Fe4Pt2Pd3 intermetallic (space group C2/m), (001) face, 15.3 Å film | PBEsol | surface energy σ 2.13 J/m2
ordered Ta2.5Nb0.5Rh (space group P-4m2) | PBEsol | average DOS within approximately ±0.4 eV of the Fermi level 0.711 states/eV per atom